Simulation summary

Within rev-vdW-DF2, the band of the scissor of SbH2 bonded to Si (one mode per cell) at the reacting site after the step SbH3(g) → SbH2* + H* (at two bonded surface atoms (bare Si and bare Si)) on Si(110) surface with all other sites capped by H (cell area 1.3 nm²) (remark: not checked against measurements; the product may have lower forms) is found to have a per-cell infrared absorption intensity for light polarized normal to the surface of 4.0 km/mol. The reaction O-H* + MoCl5 → O-MoCl4* + HCl at a full inhibitor layer of tris(dimethylamino)(methyl)silane (bound by SiMe(NMe2)3 + H* → SiC5H15N2* + C2H7N; 1.4 per nm²) on amorphous SiO₂ with 4.1 OH/nm² (1.45 nm² supercell) was studied in rev-vdW-DF2//r²SCAN+rVV10 (remark: not checked against measurements; from a constrained structure, not a true saddle; one patch of a glass that a learned potential made; the adsorbed precursor is ionized, so this holds only at about one per cell; the slab has a lower form), where its activation energy Ea referenced to the adsorbed state equals 0.72 eV. Within BEEF-vdW on rescaled rev-vdW-DF2 geometries, one B atom filling a monovacancy 4.4 Å beneath the Ru(101̄1) surface (remark: the same calculation in rev-vdW-DF2 missed its lab check on pure metals) is found to have a substitution energy E_sub with BH₃ gas minus 3/2 H₂ as the B reservoir and solid Ru as the Ru reservoir of 1.03 eV. a 3-atom Ir cluster on W(110), with half a layer of O in threefold hollows (2×1) (lowest form found, including any reaction with the surface) was studied in r²SCAN+rVV10 (remark: may include a change of the surface itself; it reacts with the surface, and a lower structure may well be missing), where its min. d(Ir–Ir), intracluster equals 2.68 Å, its shortest bond length to surface W equals 2.41 Å, its qB(cluster) equals -2.06 e, its net spin magnetization of the cluster by Hirshfeld partitioning equals 0.0 μB and its adhesion energy from a single-point free-cluster reference at the supported geometry (positive if bound) equals 15.20 eV. a freestanding HfO₂ membrane with (011) faces and 8 cation layers, derived from the polar oIII polymorph (Pca2_1) (c-axis polarization, per 37 Å² cell: 1 extra Cl⁻ on the positive side, 1 extra H⁺ on the negative side) was studied in r²SCAN+rVV10 (remark: not checked against measurements), where its relative change in interlayer spacing from the bulk value for cation layers 7 and 8 (layer 1 at the positive face of the polarisation) equals -9.8 %. An unsupported (100) film with a thickness of 1.11 nm, made of IrSi [Pnma, orthorhombic] (12 atomic layers thick, terminated on each side by Si 1.00 Å above the next Ir plane before relaxation, current in the [010] direction at 300 K) was studied in PBEsol on rescaled r²SCAN geometries (remark: not checked against measurements), where its width-normalized ballistic conductance equals 8.91 G₀/nm, its G_ballistic/A equals 0.624 ×10¹⁵ S/m², its ratio of ballistic conductance per cross-sectional area to that of the bulk equals 0.901 and its conductivity relative to bulk at the same constant relaxation time equals 0.641. Within PBEsol ΔSCF on r²SCAN+rVV10 geometries, a surface O atom (bonded to 3 Al, and to Zr of the adsorbate; 0.1 Å below the adsorbate-free surface's top heavy atom; O-Al 1.79 to 2.00 Å, O-adsorbate Zr 2.31 Å) beside intact adsorbed ZrCl4 on bare α-Al2O3(0001) (coverage 0.73 per nm²) (remark: its lab check passed, but had no case like this) is found to have an O 1s core-level binding energy (CLBE, from the surface's pre-adsorption vacuum level, aligned to one measured peak) of 536.22 eV and an O 1s BE shift from the substrate signal of 0.76 eV. An O atom (bonded to 1 In and 2 Ga; 2.63 Å from the defect) at an O vacancy holding one H (charge +1; as H on metal; the missing O was bonded to 2 In and 2 Ga; nearest metals Ga at 1.9 Å, In at 2.2 Å, Ga at 2.6 Å, In at 2.8 Å and In at 3.5 Å) in a-InGaZnO₄ (cooling rate 270 K/ps) was studied in HSE06 on r²SCAN geometries (remark: such values missed their lab check; a learned potential made the glass), where its oxygen-17 quadrupolar coupling C_Q equals 4.94 MHz. the step in which adsorbed Rh(CH₂CHCH₂)₃ and adsorbed O react to give adsorbed Rh(CH₂CHCH₂)₂ and adsorbed CH₂CH(CH₂)O on Rh(211) was studied in harmonic transition-state theory on rev-vdW-DF2 (remark: this method missed its lab check on barriers; a much lower path may exist; only an estimate, as no saddle converged), where its log₁₀(k1/s⁻¹), forward step, per site with θ = 1 for each adsorbed reactant, T = 200 °C equals 1.0, its log₁₀(k1/s⁻¹), forward step, per site with θ = 1 for each adsorbed reactant, T = 300 °C equals 3.2, its log₁₀(k1/s⁻¹), forward step, per site with θ = 1 for each adsorbed reactant, T = 400 °C equals 4.7 and its log10 kb (s⁻¹ per site, unit coverages) at 300 °C equals 5.2. a free-standing Hf₀.₅Zr₀.₅O₂ slab (parent phase: non-polar orthorhombic Pbcn, orientation: (011), cation layers: 3) (clean slab, Hf and Zr on alternating planes, indexed to a 4.9 × 5.7 × 5.2 Å bulk cell) was studied in one-shot HSE06 on r²SCAN+rVV10 orbitals and geometries (remark: not checked against measurements; it may have no barrier to the lower form; only metastable; the k-mesh can miss a band edge), where its electron affinity (EA) from the bulk conduction band minimum, higher-vacuum-level face equals 1.48 eV and its EA (bulk band edge, lower-vacuum-level surface) equals 1.05 eV. silicon–hydrogen bond cleavage by the HF₂⁻ ion in water for silicon modeled as a SiH(SiH₃)₂-H cluster (6 extra explicit H2O, [etchant] = 1 M, associative pathway) was studied in ωB97M-V/C-PCM//B3LYP-D4 (remark: this method missed its lab check; the change with temperature is unreliable), where its lg(k/s⁻¹) per bond from Eyring theory at 80 °C and c(etchant) = 1 mol/L equals -1.2. Within r²SCAN+rVV10, HCOOH over a complete fcc-hollow H adlayer on Co(0001) (associative (non-dissociative) adsorption at 1.19 nm⁻²) (remark: at best metastable, as a reacted form is lower in r2SCAN+rVV10) is found to have a surface distortion energy of 0.01 eV, an adsorbate distortion energy of 0.00 eV, an adsorbate-slab interaction energy, excluding deformation energies of -0.29 eV, an adsorption energy contribution from nonlocal vdW correlation of -0.16 eV, a change in vibrational zero-point energy (ZPE) due to adsorption of 0.01 eV and a maximum harmonic frequency of the adsorbate of 3575 cm⁻¹. Within r²SCAN + T-matrix and Boltzmann transport, a hydrogen-for-nitrogen substitution (HN) in β-Si₃N₄ [P6₃/m, hexagonal] (1 × 10²⁰ cm⁻³ defects of charge +2 at the N(2c) site on the C3 axis, excluding scattering by free carriers) (remark: this method missed its lab check on dopants that give free carriers; the defect's scattering is probably a little low; this method makes the pure crystal's conductivity far too high; rough, as a distortion around the defect is nearly unstable) is found to have an average rate of phonon scattering by defects at 2 THz from bond-stiffness changes alone of 0.76 ns⁻¹, an average rate of phonon scattering by defects at 3 THz from bond-stiffness changes alone of 14 ns⁻¹, an average rate of phonon scattering by defects at 4 THz from bond-stiffness changes alone of 87 ns⁻¹, an average rate of phonon scattering by defects at 6 THz from bond-stiffness changes alone of 110 ns⁻¹, an average rate of phonon scattering by defects at 8 THz from bond-stiffness changes alone of 110 ns⁻¹ and an average rate of phonon scattering by defects at 12 THz from bond-stiffness changes alone of 110 ns⁻¹. Within rev-vdW-DF2, the reaction HCl* → Cl* + H* on Mo(321) precovered with 9.0 Cl per nm² (1.11 nm² cell) (remark: not checked against measurements; the layer rearranges into a higher form than its reference, and a lower one may exist) is found to have a reaction energy relative to isolated adsorbed species, without coadsorbate interactions of -1.27 eV. A silicon-for-aluminum substitution (SiAl) in AlN (charge 0, spin 1/2, about Cs symmetry, nucleus: Al with 4 N at 1.88 to 1.91 Å, 5.22 Å from the atom with the most spin, mean of 2 alike) was studied in hybrid DFT (HSE06) (remark: this charge is never the stable one; the isotropic part lacks core polarization), where its isotropic component of the aluminum-27 hyperfine interaction equals 33.2 MHz and its axial part b of the aluminum-27 hyperfine interaction (A∥ = A_iso + 2b) equals 1.08 MHz. Within TASK, O vacancy near the amorphous HfO₂/amorphous In₃GaZn₂O₈ interface (d = 0.5 Å from interface 1 into a-In₃GaZn₂O₈, first shell 1 Ga / 1 Hf / 1 Zn) (remark: one site in one model; a lower structure may be missing; the same calculation in HSE06 missed its lab check) is found to have an effective Hubbard correlation energy U of the defect at charge +1 of -1.33 eV.